1. ScSF [P4/nmm, No. 129], in the YSF lattice: r²SCAN (remark: without LO-TO splitting) top zone-centre optical mode 315 cm-1